Simulation summary

Task: estimate the DFT-r2SCAN result for AgCu₄Au in F4̄3m, no. 216.
Answer: volumetric mass density 11.46 g cm⁻³, ⟨dNN⟩ 2.568 Å, a-axis length 6.867 Å and ⟨dNN⟩ (Ag site, 16-fold coordination) 2.879 Å

Task: estimate the MACE-MPA-0 (machine-learned potential) result for Co₂ZrP₂ in I4/mmm, no. 139.
Answer: heat of formation -0.91 eV per atom

Task: estimate the LDA (VWN) result for Sc2RuNi in P4/mmm.
Answer: density of states N(E) averaged over approximately EF ± 0.2 eV 0.403 states/eV per atom and average vF 4.367 10⁵ m/s

Q: What does revTPSS give for YLuO₄ in Cm, no. 8?
A: The volume per atom is 12.1 Å3/atom.

Task: estimate the HSE03 result for Zn₂La₃Ge in P4/mmm, no. 123.
Answer: density of states N(E) averaged over approximately EF ± 0.2 eV 0.885 states/eV per atom

Q: What does DFT-PBEsol give for tricopper phosphide (Cu₃P) in P6₃/mmc, no. 194?
A: The volumetric mass density is 7.502 g cm⁻³, the ⟨dNN⟩ is 2.304 Å, the a-axis length is 4.000 Å, the c lattice constant is 7.078 Å and the mean first-shell distance at the Cu site is 2.545 Å.
In the lab, Cu3P (Cu3As type) shows a density of 7.15 g/cm³ (298 K).

Q: What does DFT (LDA) give for AlGaAsSb in Pmm2, no. 25 (-1.6% (001) biaxial strain) (remark: doubtful: the gap is so narrow that the bands may be crossed or inverted)?
A: The calculated smallest direct gap is 0.345 eV.

Q: What does DFT-PBEsol give for Al₄Ni₂ScCa in Amm2, no. 38?
A: The intrinsic resistivity at 300 K is 23.0 micro-ohm cm.

Q: What does PET-MAD-S 1.6 (machine-learned potential) give for Au₂Ca₂AsP in P3m1, no. 156 (remark: without LO-TO splitting)?
A: The highest-frequency Γ mode without LO–TO splitting is 216 cm⁻¹.

Task: estimate the DFT-PBEsol result for In7As6Sb in R3m.
Answer: Voigt–Reuss–Hill shear modulus 24.58 GPa, aggregate Young's modulus Y (VRH) 63.90 GPa, C11 90.47 GPa, C12 37.46 GPa, C13 31.22 GPa and C33 97.83 GPa

Q: What does optB86b-vdW give for Y2AlInBr8 in P-1?
A: The calculated smallest direct gap is 1.579 eV.

Q: What does GAM give for Ga₂Ni₂LaMg in P3̄m1, no. 164?
A: The volume per atom is 18.7 Å3/atom.